reaction Rh(EtCp)(cod)* + O* → Rh(EtCp)* + cyclo[CH(O)CH2CH2CHCHCH2CH2CH]* on Rh(111) precovered with 7.6 O per nm², 1.57 nm² cell, cod: 1,5-cyclooctadiene by harmonic transition-state theory on r2SCAN+rVV10//rev-vdW-DF2 (remark: the same calculation in rev-vdW-DF2 missed its lab check on clean surfaces' barriers; includes a transfer of charge that depends on the cell, and is probably overstated; the layer has a lower arrangement that the search missed; the barrier may be too high, as the path starts above the reactants' lowest state; the layer rearranges into a higher form than its reference, and a lower one may exist; the search may have missed a lower arrangement of the layer; only an estimate, as no saddle converged; the slab's lower magnetic state isn't used; may be too fast, as any rise to the separated fragments isn't counted) → log10 of the forward rate coefficient in s⁻¹ per surface site at 200 °C, for unit coverages of the reactants -13.6, log10 of the forward rate coefficient in s⁻¹ per surface site at 300 °C, for unit coverages of the reactants -9.0, log10 of the forward rate coefficient in s⁻¹ per surface site at 400 °C, for unit coverages of the reactants -5.7